DFT results

r2SCAN on HSE06 geometries run on beta-silicon nitride, C(i) defect, charge +1, spin 1/2, about C1 symmetry, nucleus: N with 1 C at 1.36 Å and 2 Si at 1.72 Å, 1.36 Å from the atom with the most spin finished: quadrupole coupling eQVzz/h of ¹⁴N = -3.50 MHz, net spin on the atom (in its Voronoi cell) = 0.051 electrons